[ωB97M-V/SMD//B3LYP-D4] aqueous cleavage of the Si-O bond of Si(CH3)3-OSi(OH)3 (a cluster model of a silylated oxide or low-k film) by HF with H3PO4, 3 more waters included explicitly, 1 mol dm⁻³ etchant with its components already associated, proceeds directly with no adduct (remark: this method missed its lab check): contribution of the gas-phase electronic energy to Δ‡G at T = 25 °C = 15.0 kJ mol⁻¹, solvation part of ΔG_act (continuum model, T = 25 °C) = 15.3 kJ mol⁻¹, vibrational zero-point term in the activation Gibbs energy at T = 25 °C = 4.0 kJ mol⁻¹, ΔH_therm contribution to ΔG‡(25 °C) = -0.3 kJ mol⁻¹, entropic barrier −TΔS‡ at 25 °C = 57.4 kJ mol⁻¹
[ωB97M-V/SMD//B3LYP-D4] water-induced Ge–H bond scission in the GeH(GeH3)2–H cluster model of Ge in aqueous media, 1 further explicit water, in pure water, direct path with no adduct (remark: this method missed its lab check; ωB97M-V's barriers for Ge and SiGe are far above those from measured etch rates): contribution of the gas-phase electronic energy to Δ‡G at T = 25 °C = 183.7 kJ mol⁻¹, solvation part of ΔG_act (continuum model, T = 25 °C) = -6.4 kJ mol⁻¹, vibrational zero-point term in the activation Gibbs energy at T = 25 °C = -3.2 kJ mol⁻¹, ΔH_therm contribution to ΔG‡(25 °C) = -2.1 kJ mol⁻¹, entropic barrier −TΔS‡ at 25 °C = 39.8 kJ mol⁻¹
[ωB97M-V/SMD//B3LYP-D4] oxidation of the Si-Sn bond in the SiGeSn cluster model SiH3-SnH3 by aqueous peracetic acid, microsolvated by 3 additional waters, 1 mol/L etchant, concerted oxidation (remark: this method missed its lab check): contribution of the gas-phase electronic energy to Δ‡G at T = 25 °C = 101.2 kJ mol⁻¹, solvation part of ΔG_act (continuum model, T = 25 °C) = -45.7 kJ mol⁻¹, vibrational zero-point term in the activation Gibbs energy at T = 25 °C = 0.3 kJ mol⁻¹, ΔH_therm contribution to ΔG‡(25 °C) = -1.9 kJ mol⁻¹, entropic barrier −TΔS‡ at 25 °C = 53.1 kJ mol⁻¹
[ωB97M-V/SMD//B3LYP-D4] aqueous-phase Si-O bond-breaking reaction between the NH2O⁻ anion and Si(OH)3-OH, plus 3 explicit H2O, etchant conc. 1 M, proceeding associatively (remark: this method missed its lab check): contribution of the gas-phase electronic energy to Δ‡G at T = 25 °C = 50.7 kJ mol⁻¹, solvation part of ΔG_act (continuum model, T = 25 °C) = 14.9 kJ mol⁻¹, vibrational zero-point term in the activation Gibbs energy at T = 25 °C = -2.6 kJ mol⁻¹, ΔH_therm contribution to ΔG‡(25 °C) = -3.5 kJ mol⁻¹, entropic barrier −TΔS‡ at 25 °C = 10.6 kJ mol⁻¹
[ωB97M-V/SMD//B3LYP-D4] aqueous cleavage of the Ti-N bond of Ti(NH2)3-NHTi(NH2)3 (a cluster model of a nitrogen-rich nitride of Ti) by water, hydrolytic cleavage in neat water with 3 additional explicit waters (remark: this method missed its lab check; the metal has fewer neighbors than in many solids, so may react far more easily than its film; the metal may hold too few waters; ωB97M-V's barriers on metals are below measured ones; forms with a further bridge, which can be much lower, were left out): contribution of the gas-phase electronic energy to Δ‡G at T = 25 °C = 28.9 kJ mol⁻¹, solvation part of ΔG_act (continuum model, T = 25 °C) = 4.2 kJ mol⁻¹, vibrational zero-point term in the activation Gibbs energy at T = 25 °C = -3.1 kJ mol⁻¹, ΔH_therm contribution to ΔG‡(25 °C) = -0.8 kJ mol⁻¹, entropic barrier −TΔS‡ at 25 °C = 3.6 kJ mol⁻¹
[ωB97M-V/SMD//B3LYP-D4] cleavage of the Ge–Si bond by aqueous OH⁻ in the GeHF2-SiH3 cluster model of SiGe, plus 3 explicit H2O, etchant conc. 1 M, proceeding associatively (remark: this method missed its lab check; rough, as its top isn't a saddle; ωB97M-V's barriers for Ge and SiGe are far above those from measured etch rates): contribution of the gas-phase electronic energy to Δ‡G at T = 25 °C = 134.9 kJ mol⁻¹, solvation part of ΔG_act (continuum model, T = 25 °C) = 10.6 kJ mol⁻¹, vibrational zero-point term in the activation Gibbs energy at T = 25 °C = -10.5 kJ mol⁻¹, ΔH_therm contribution to ΔG‡(25 °C) = -0.8 kJ mol⁻¹, entropic barrier −TΔS‡ at 25 °C = -2.6 kJ mol⁻¹
[ωB97M-V/SMD//B3LYP-D4] aqueous cleavage of the In-N bond of [In(OH)3-NH2]⁻ (a cluster model of InN in an alkali) by F⁻, explicit solvation by 3 further H2O, 1 mol dm⁻³ etchant, mechanism in which the metal first coordinates the new ligand (remark: this method missed its lab check; continuum solvation is poor at so high a charge; the metal has fewer neighbors than in many solids, so may react far more easily than its film; the metal may hold too few waters; ωB97M-V's barriers on metals are below measured ones): contribution of the gas-phase electronic energy to Δ‡G at T = 25 °C = 11.7 kJ mol⁻¹, solvation part of ΔG_act (continuum model, T = 25 °C) = 15.9 kJ mol⁻¹, vibrational zero-point term in the activation Gibbs energy at T = 25 °C = -2.0 kJ mol⁻¹, ΔH_therm contribution to ΔG‡(25 °C) = -1.2 kJ mol⁻¹, entropic barrier −TΔS‡ at 25 °C = 2.3 kJ mol⁻¹
[ωB97M-V/SMD//B3LYP-D4] the aqueous cleavage of the Sn-O bond of Sn(OH)3-OGa(OH)2(H2O) (a cluster model of an oxide of In, Ga, Zn or Sn, such as IGZO or ITO) by OH⁻, 3 further explicit waters, etchant at 1 mol/L, hydrolysis (remark: this method missed its lab check; the metal has fewer neighbors than in many solids, so may react far more easily than its film; the metal may hold too few waters; ωB97M-V's barriers on metals are below measured ones; forms with a further bridge, which can be much lower, were left out): contribution of the gas-phase electronic energy to Δ‡G at T = 25 °C = 50.6 kJ mol⁻¹, solvation part of ΔG_act (continuum model, T = 25 °C) = -9.4 kJ mol⁻¹, vibrational zero-point term in the activation Gibbs energy at T = 25 °C = 1.5 kJ mol⁻¹, ΔH_therm contribution to ΔG‡(25 °C) = -3.1 kJ mol⁻¹, entropic barrier −TΔS‡ at 25 °C = 6.3 kJ mol⁻¹
[ωB97M-V/SMD//B3LYP-D4] the aqueous cleavage of the Si-N bond of Si(NH2)2F-NHSiH3 (a cluster model of silicon nitride) by F⁻, 3 further explicit waters, etchant at 1 mol/L, associative path (remark: this method missed its lab check; ωB97M-V's Si-N barriers are far below those from measured etch rates): contribution of the gas-phase electronic energy to Δ‡G at T = 25 °C = -30.1 kJ mol⁻¹, solvation part of ΔG_act (continuum model, T = 25 °C) = 30.5 kJ mol⁻¹, vibrational zero-point term in the activation Gibbs energy at T = 25 °C = 12.0 kJ mol⁻¹, ΔH_therm contribution to ΔG‡(25 °C) = -4.5 kJ mol⁻¹, entropic barrier −TΔS‡ at 25 °C = 63.9 kJ mol⁻¹
[ωB97M-V/SMD//B3LYP-D4] F⁻ pathway for Si–O cleavage of the SiO_xN_y model cluster Si(NHSiH3)(OSiH3)(OH)-OSiH3 in water, plus 3 explicit H2O, etchant conc. 1 M, proceeding associatively (remark: this method missed its lab check): contribution of the gas-phase electronic energy to Δ‡G at T = 25 °C = -105.4 kJ mol⁻¹, solvation part of ΔG_act (continuum model, T = 25 °C) = 91.6 kJ mol⁻¹, vibrational zero-point term in the activation Gibbs energy at T = 25 °C = 14.3 kJ mol⁻¹, ΔH_therm contribution to ΔG‡(25 °C) = -6.6 kJ mol⁻¹, entropic barrier −TΔS‡ at 25 °C = 72.9 kJ mol⁻¹
[ωB97M-V/SMD//B3LYP-D4] reaction in water in which HOCl oxidizes the Si–H bond of Si(SiH3)3–H (a molecular model of silicon), microsolvated by 3 additional waters, 1 mol/L etchant, concerted oxidation (remark: this method missed its lab check; B3LYP-D4 and ωB97M-V disagree, so the saddle may be misplaced): contribution of the gas-phase electronic energy to Δ‡G at T = 25 °C = 117.5 kJ mol⁻¹, solvation part of ΔG_act (continuum model, T = 25 °C) = -16.1 kJ mol⁻¹, vibrational zero-point term in the activation Gibbs energy at T = 25 °C = -4.0 kJ mol⁻¹, ΔH_therm contribution to ΔG‡(25 °C) = 3.1 kJ mol⁻¹, entropic barrier −TΔS‡ at 25 °C = 46.4 kJ mol⁻¹
[ωB97M-V/SMD//B3LYP-D4] the aqueous cleavage of the Ge-Ge bond of Ge(GeH3)(OH)2-GeH3 (a cluster model of germanium) by two HF, 3 further explicit waters, etchant at 1 mol/L, its parts already together, associative path (remark: this method missed its lab check; a lower path may exist; ωB97M-V's barriers for Ge and SiGe are far above those from measured etch rates): contribution of the gas-phase electronic energy to Δ‡G at T = 25 °C = 76.6 kJ mol⁻¹, solvation part of ΔG_act (continuum model, T = 25 °C) = 2.7 kJ mol⁻¹, vibrational zero-point term in the activation Gibbs energy at T = 25 °C = 8.8 kJ mol⁻¹, ΔH_therm contribution to ΔG‡(25 °C) = -0.8 kJ mol⁻¹, entropic barrier −TΔS‡ at 25 °C = 57.2 kJ mol⁻¹
[ωB97M-V/SMD//B3LYP-D4] the aqueous cleavage of the Ge-O bond of Ge(OH)2F-OGe(OH)3 (a cluster model of GeO2) by acid hydrolysis with H3O⁺, 3 further explicit waters, etchant at 1 mol/L, associative path (remark: this method missed its lab check; probably too high, as the hydronium must stay beside the bond): contribution of the gas-phase electronic energy to Δ‡G at T = 25 °C = -28.1 kJ mol⁻¹, solvation part of ΔG_act (continuum model, T = 25 °C) = -5.9 kJ mol⁻¹, vibrational zero-point term in the activation Gibbs energy at T = 25 °C = 16.7 kJ mol⁻¹, ΔH_therm contribution to ΔG‡(25 °C) = -8.6 kJ mol⁻¹, entropic barrier −TΔS‡ at 25 °C = 75.0 kJ mol⁻¹
[ωB97M-V/SMD//B3LYP-D4] cleavage of the Si–Br bond in the SiH(SiH3)2–Br cluster model of halogen-etched silicon by HF2⁻ in aqueous solution, plus 3 explicit H2O, etchant conc. 1 M, proceeding associatively (remark: this method missed its lab check): contribution of the gas-phase electronic energy to Δ‡G at T = 25 °C = 60.0 kJ mol⁻¹, solvation part of ΔG_act (continuum model, T = 25 °C) = 25.2 kJ mol⁻¹, vibrational zero-point term in the activation Gibbs energy at T = 25 °C = -10.4 kJ mol⁻¹, ΔH_therm contribution to ΔG‡(25 °C) = 3.7 kJ mol⁻¹, entropic barrier −TΔS‡ at 25 °C = -9.4 kJ mol⁻¹
[ωB97M-V/SMD//B3LYP-D4] aqueous reaction of HCl with NbO(OH)2-NHNbO(OH)2 (a model cluster for the oxidised surface of niobium nitride) that breaks the Nb–N bond, 3 additional explicit water molecules, 1 M preassociated etchant, incoming ligand binds to the metal first (remark: this method missed its lab check; rough, as its top isn't a saddle; the metal has fewer neighbors than in many solids, so may react far more easily than its film; the metal may hold too few waters; ωB97M-V's barriers on metals are below measured ones; forms with a further bridge, which can be much lower, were left out): contribution of the gas-phase electronic energy to Δ‡G at T = 25 °C = 14.7 kJ mol⁻¹, solvation part of ΔG_act (continuum model, T = 25 °C) = 28.8 kJ mol⁻¹, vibrational zero-point term in the activation Gibbs energy at T = 25 °C = -10.1 kJ mol⁻¹, ΔH_therm contribution to ΔG‡(25 °C) = 0.8 kJ mol⁻¹, entropic barrier −TΔS‡ at 25 °C = -2.4 kJ mol⁻¹
[ωB97M-V/SMD//B3LYP-D4] Zn-O bond cleavage in Zn(OH)(H2O)2-OGa(OH)2(H2O) (a cluster model for In, Ga, Zn or Sn oxides such as IGZO or ITO) by aqueous HF, explicit solvation by 3 further H2O, 1 mol dm⁻³ etchant, mechanism in which the metal first coordinates the new ligand (remark: this method missed its lab check; the metal has fewer neighbors than in many solids, so may react far more easily than its film; the metal may hold too few waters; ωB97M-V's barriers on metals are below measured ones; forms with a further bridge, which can be much lower, were left out): contribution of the gas-phase electronic energy to Δ‡G at T = 25 °C = 26.2 kJ mol⁻¹, solvation part of ΔG_act (continuum model, T = 25 °C) = -5.1 kJ mol⁻¹, vibrational zero-point term in the activation Gibbs energy at T = 25 °C = -0.3 kJ mol⁻¹, ΔH_therm contribution to ΔG‡(25 °C) = -2.1 kJ mol⁻¹, entropic barrier −TΔS‡ at 25 °C = 4.7 kJ mol⁻¹
[ωB97M-V/SMD//B3LYP-D4] Sn–O bond-breaking reaction of NH3 with the Sn(CH3)(OH)2-OSn(OH)2CH3 cluster (Sn-oxo photoresist model) in water, explicit solvation by 3 further H2O, 1 mol dm⁻³ etchant, mechanism in which the metal first coordinates the new ligand (remark: this method missed its lab check; the metal has fewer neighbors than in many solids, so may react far more easily than its film; the metal may hold too few waters; ωB97M-V's barriers on metals are below measured ones; forms with a further bridge, which can be much lower, were left out): contribution of the gas-phase electronic energy to Δ‡G at T = 25 °C = 75.8 kJ mol⁻¹, solvation part of ΔG_act (continuum model, T = 25 °C) = -35.6 kJ mol⁻¹, vibrational zero-point term in the activation Gibbs energy at T = 25 °C = -15.0 kJ mol⁻¹, ΔH_therm contribution to ΔG‡(25 °C) = -0.5 kJ mol⁻¹, entropic barrier −TΔS‡ at 25 °C = 0.1 kJ mol⁻¹
[ωB97M-V/SMD//B3LYP-D4] aqueous cleavage of the Si-Si bond of SiH(OH)-SiH2 in the ring SiH(OH)(SiH2)4 (a cluster model of amorphous silicon) by HF2⁻, plus 3 explicit H2O, etchant conc. 1 M, proceeding associatively (remark: this method missed its lab check): contribution of the gas-phase electronic energy to Δ‡G at T = 25 °C = -112.4 kJ mol⁻¹, solvation part of ΔG_act (continuum model, T = 25 °C) = 97.8 kJ mol⁻¹, vibrational zero-point term in the activation Gibbs energy at T = 25 °C = 7.8 kJ mol⁻¹, ΔH_therm contribution to ΔG‡(25 °C) = 0.0 kJ mol⁻¹, entropic barrier −TΔS‡ at 25 °C = 54.6 kJ mol⁻¹
[ωB97M-V/SMD//B3LYP-D4] aqueous cleavage of the Sn-O bond of Sn(OH)3-OSn(OH)2CH3 (a cluster model of a tin-oxo resist) by HF with H3O⁺, 3 additional explicit water molecules, 1 M preassociated etchant, incoming ligand binds to the metal first (remark: this method missed its lab check; the metal has fewer neighbors than in many solids, so may react far more easily than its film; the metal may hold too few waters; ωB97M-V's barriers on metals are below measured ones; forms with a further bridge, which can be much lower, were left out): contribution of the gas-phase electronic energy to Δ‡G at T = 25 °C = -30.0 kJ mol⁻¹, solvation part of ΔG_act (continuum model, T = 25 °C) = 72.3 kJ mol⁻¹, vibrational zero-point term in the activation Gibbs energy at T = 25 °C = 1.9 kJ mol⁻¹, ΔH_therm contribution to ΔG‡(25 °C) = -1.8 kJ mol⁻¹, entropic barrier −TΔS‡ at 25 °C = 3.2 kJ mol⁻¹
[ωB97M-V/SMD//B3LYP-D4] aqueous cleavage of the Si-H bond of Si(OSiH3)(SiH3)(OH)-H (a cluster model of silicon with oxygen) by OH⁻, plus 3 explicit H2O, etchant conc. 1 M, proceeding associatively (remark: this method missed its lab check): contribution of the gas-phase electronic energy to Δ‡G at T = 25 °C = 49.5 kJ mol⁻¹, solvation part of ΔG_act (continuum model, T = 25 °C) = 11.0 kJ mol⁻¹, vibrational zero-point term in the activation Gibbs energy at T = 25 °C = -15.5 kJ mol⁻¹, ΔH_therm contribution to ΔG‡(25 °C) = -1.3 kJ mol⁻¹, entropic barrier −TΔS‡ at 25 °C = 1.3 kJ mol⁻¹
[ωB97M-V/SMD//B3LYP-D4] aqueous cleavage of the Si-Cl bond of Si(OSiH3)2(OH)-Cl (a cluster model of SiO2 with leftover Cl) by water (helped by HF), plus 3 explicit H2O, etchant conc. 1 M, proceeding associatively (remark: this method missed its lab check): contribution of the gas-phase electronic energy to Δ‡G at T = 25 °C = -14.8 kJ mol⁻¹, solvation part of ΔG_act (continuum model, T = 25 °C) = -6.5 kJ mol⁻¹, vibrational zero-point term in the activation Gibbs energy at T = 25 °C = 8.6 kJ mol⁻¹, ΔH_therm contribution to ΔG‡(25 °C) = -2.4 kJ mol⁻¹, entropic barrier −TΔS‡ at 25 °C = 62.2 kJ mol⁻¹
[ωB97M-V/SMD//B3LYP-D4] aqueous cleavage of the Ge-Si bond of Ge(OSiH3)2(SiH3)-SiH3 (a cluster model of SiGe under its native oxide) by F⁻, plus 3 explicit H2O, etchant conc. 1 M, proceeding associatively (remark: this method missed its lab check; B3LYP-D4 and ωB97M-V disagree, so the saddle may be misplaced; ωB97M-V's barriers for Ge and SiGe are far above those from measured etch rates): contribution of the gas-phase electronic energy to Δ‡G at T = 25 °C = -11.0 kJ mol⁻¹, solvation part of ΔG_act (continuum model, T = 25 °C) = 76.4 kJ mol⁻¹, vibrational zero-point term in the activation Gibbs energy at T = 25 °C = 5.4 kJ mol⁻¹, ΔH_therm contribution to ΔG‡(25 °C) = -0.4 kJ mol⁻¹, entropic barrier −TΔS‡ at 25 °C = 59.9 kJ mol⁻¹
[ωB97M-V/SMD//B3LYP-D4] aqueous reaction between the OH⁻ anion and SiH2(SiH3)-H (a cluster analogue of silicon) that breaks the Si–H bond, plus 3 explicit H2O, etchant conc. 1 M, proceeding associatively (remark: this method missed its lab check): contribution of the gas-phase electronic energy to Δ‡G at T = 25 °C = -46.1 kJ mol⁻¹, solvation part of ΔG_act (continuum model, T = 25 °C) = 53.7 kJ mol⁻¹, vibrational zero-point term in the activation Gibbs energy at T = 25 °C = 6.8 kJ mol⁻¹, ΔH_therm contribution to ΔG‡(25 °C) = -3.2 kJ mol⁻¹, entropic barrier −TΔS‡ at 25 °C = 53.6 kJ mol⁻¹
[ωB97M-V/SMD//B3LYP-D4] Si-H bond oxidation by HO2⁻ in water (Si cluster model SiH(SiH3)2-H), 1 further explicit water, etchant at 1 mol/L, multistep oxidation (remark: this method missed its lab check; probably too high, as this functional overestimates saddles with a long O-O bond; with so few waters the separated reactants lie too high, so the etchant seems too reactive): contribution of the gas-phase electronic energy to Δ‡G at T = 25 °C = -85.3 kJ mol⁻¹, solvation part of ΔG_act (continuum model, T = 25 °C) = 112.1 kJ mol⁻¹, vibrational zero-point term in the activation Gibbs energy at T = 25 °C = 0.5 kJ mol⁻¹, ΔH_therm contribution to ΔG‡(25 °C) = 0.9 kJ mol⁻¹, entropic barrier −TΔS‡ at 25 °C = 44.1 kJ mol⁻¹